Computed values

[RPBE] interstitial O at the Si-terminated CoSi2(111)/Ta-terminated WC-type TaN(0001) coincidence interface, interfacial solute density of one atom per 0.86 nm², 7:12 surface cells in coincidence at 10.9°, TaN side strained by -2.2% and -2.2% (remark: not checked against measurements; an idealized interface, with no sites tried inside the TaN): lowest segregation energy relative to an interstitial site in bulk CoSi2 (negative = favored) = -1.47 eV